With hybrid DFT (HSE06), we obtain for Cr2Ta2O11 (space group R-3m, No. 166) a magnetic moment of 0.00 μB/atom.